cubic AuZn(100) deposited on cubic Rb2TeCl6(100)
functional: r2SCAN+rVV10
minimum distance across the interface d_min: 2.36 Å
interface dipole barrier: 1.13 eV

gadolinium orthogallate [Pnma]
functional: PBE0
largest site-resolved magnetic moment: 6.87 Bohr magnetons
magnetization: 0.00 T
energy by which FM order is favored over the best competing order: -1 meV per magnetic atom

2D heterostructure CdCl2/GaGeTe
functional: r2SCAN+rVV10 with HSE06 band edges
remark: this method failed a lab check: barrier for holes
valence band offset ΔEv (positive if lower in CdCl2): 3.61 eV

AlAs0.125Sb0.875/InAs0.8125Sb0.1875 on InAs(001)
functional: HSE06 with spin–orbit coupling
conduction band offset ΔEc (positive if lower in AlAs0.125Sb0.875): -1.30 eV
valence band offset ΔEv (positive if lower in InAs0.8125Sb0.1875): -0.0848 eV
calculated band gap of AlAs0.125Sb0.875: 1.50 eV
calculated band gap of InAs0.8125Sb0.1875: 0.112 eV